r2SCAN+rVV10 run on bare Si(100), with buckled dimers (p(2×2)), gain peak (mostly the antisymmetric N-C stretch of CH3 bonded to N; the lower in wavenumber of 2 such) in the infrared difference spectrum (after less before, reacting groups only, field normal to the surface, 20 cm-1 line width) of the step HfCp(NMe2)3 → Hf(C5H5)(NMe2)2* + NMe2*, 1.2 nm² cell (remark: the product may have lower forms) finished: ω_harm = 1144 cm⁻¹
RPBE run on Cl diffusion along the Σ19 (116)[1-10] symmetric tilt grain boundary in bcc Mo (remark: the same calculation in r2SCAN missed its lab check) finished: segregation energy relative to the most stable site in bulk Mo (negative = favourable) = -2.78 eV
rev-vdW-DF2 run on cyclo[C(CH₂CH₃)(O)CHCCCH]* on Ir(100) finished: net Bader charge of the adsorbate = -0.90 e, work-function difference between the surface with and without the adsorbate, one adsorbate per 1.19 nm² = -0.77 eV, upper end of the adsorbate's harmonic vibrational spectrum = 3077 cm⁻¹
r²SCAN run on amorphous Ga-Zn oxide (Ga:Zn = 5:1), Ga atom (bonded to 5 O; 3.96 Å from the defect) at an O vacancy holding two H (charge +2; as one H on metal and a hydroxyl; the missing O was bonded to 2 Ga and 1 Zn; nearest metals Ga at 1.8 Å, Ga at 2.1 Å, Zn at 2.5 Å, Ga at 2.9 Å and Ga at 3.1 Å) (remark: such values missed their lab check; a learned potential made the glass; the sign means little, as η is near 1) finished: C_Q(⁷¹Ga) = -19.2 MHz, electric-field-gradient (EFG) asymmetry η = 0.95